Simulation summary

Mo1 O4 Rb2 (C2/m, no. 12) by r2SCAN → bulk modulus 29 GPa
Ru1 Ta8 (R-3, no. 148) by r2SCAN+rVV10 → modulus of rigidity 69 GPa, Young's modulus E 187 GPa